DFT results

- GaGe2Sb (I-42d), at 6 GPa: DFT-HSE06 calculated E<sub>g</sub> (direct) 0.806 eV